Calculated properties

r²SCAN gives CaYAg2 (P4/mmm) an unscreened intraband plasma energy of 5.55 eV, a position of the lowest plasmon resonance of 10.48 eV, a Q_LSP (−ε′/ε″) at 633 nm of 0.53, a solar-weighted absorptance of an optically thick sample of 35 %, a VLT (10 nm film) of 52 % and a width of the hyperbolic frequency range of 0.00 eV. r²SCAN predicts that orthorhombic SrSn (Cmcm) has an unscreened intraband plasma energy of 2.53 eV, a lowest bare plasma energy over all polarisations of 1.72 eV, a position of the lowest plasmon resonance of 11.27 eV, a solar-weighted absorptance of an optically thick sample of 60 %, a VLT (10 nm film) of 26 % and a width of the hyperbolic frequency range of 0.00 eV. r²SCAN gives monoclinic La3CoAg (C2/m) an unscreened intraband plasma energy of 2.13 eV, a lowest bare plasma energy over all polarisations of 1.88 eV, a position of the lowest plasmon resonance of 9.96 eV, a Q_LSP (−ε′/ε″) at 633 nm of 0.27, a solar-weighted absorptance of an optically thick sample of 38 % and a VLT (10 nm film) of 23 %. r²SCAN gives MgNi2-type ThMg2 an unscreened intraband plasma energy of 2.39 eV, a lowest bare plasma energy over all polarisations of 2.29 eV, a position of the lowest plasmon resonance of 11.95 eV, a Q_LSP (−ε′/ε″) at 633 nm of 0.78, a solar-weighted absorptance of an optically thick sample of 27 % and a VLT (10 nm film) of 19 %. r²SCAN gives tetragonal Sc2Pt9Ag (P4/mmm) an unscreened intraband plasma energy of 4.93 eV, a lowest bare plasma energy over all polarisations of 3.99 eV, a solar-weighted absorptance of an optically thick sample of 35 %, a VLT (10 nm film) of 11 %, a width of the hyperbolic frequency range of 0.00 eV and an average imaginary part of the interband relative permittivity (800–2500 nm) of 43. r²SCAN predicts that cubic Fe7Ni (Im-3m) has an unscreened intraband plasma energy of 5.92 eV, a position of the lowest plasmon resonance of 7.11 eV, a Q_LSP (−ε′/ε″) at 633 nm of 0.19, a solar-weighted absorptance of an optically thick sample of 37 %, a VLT (10 nm film) of 24 % and an average imaginary part of the interband relative permittivity (800–2500 nm) of 31. r²SCAN predicts that orthorhombic Sc2CuZn3 (Pmm2) has an unscreened intraband plasma energy of 4.65 eV, a lowest bare plasma energy over all polarisations of 3.60 eV, a position of the lowest plasmon resonance of 13.62 eV, a Q_LSP (−ε′/ε″) at 633 nm of 0.77, a solar-weighted absorptance of an optically thick sample of 37 % and a VLT (10 nm film) of 42 %. r²SCAN predicts that orthorhombic Ca2YGa4 (Immm) has an unscreened intraband plasma energy of 3.24 eV, a lowest bare plasma energy over all polarisations of 1.83 eV, a position of the lowest plasmon resonance of 13.15 eV, a solar-weighted absorptance of an optically thick sample of 48 %, a VLT (10 nm film) of 27 % and a width of the hyperbolic frequency range of 0.20 eV. r²SCAN predicts that tetragonal La3AuZn2 (P4/mmm) has an unscreened intraband plasma energy of 4.11 eV, a lowest bare plasma energy over all polarisations of 3.53 eV, a position of the lowest plasmon resonance of 11.73 eV, a Q_LSP (−ε′/ε″) at 633 nm of 0.32, a solar-weighted absorptance of an optically thick sample of 37 % and a VLT (10 nm film) of 24 %. r²SCAN gives CrIr5 (Cmmm) an unscreened intraband plasma energy of 7.44 eV, a lowest bare plasma energy over all polarisations of 6.70 eV, a Q_LSP (−ε′/ε″) at 633 nm of 0.27, a solar-weighted absorptance of an optically thick sample of 27 %, a VLT (10 nm film) of 9 % and a width of the hyperbolic frequency range of 0.00 eV. r2SCAN+rVV10 gives monoclinic La4IrAsS2 (P2/m) an unscreened intraband plasma energy of 2.38 eV, a lowest bare plasma energy over all polarisations of 1.95 eV, a position of the lowest plasmon resonance of 11.82 eV, a solar-weighted absorptance of an optically thick sample of 66 %, a VLT (10 nm film) of 47 % and a width of the hyperbolic frequency range of 0.06 eV. r²SCAN predicts that hexagonal YIr3Zn2 (P6/mmm) has an unscreened intraband plasma energy of 4.60 eV, a lowest bare plasma energy over all polarisations of 3.77 eV, a position of the lowest plasmon resonance of 14.14 eV, a Q_LSP (−ε′/ε″) at 633 nm of 0.62, a solar-weighted absorptance of an optically thick sample of 34 % and a VLT (10 nm film) of 25 %.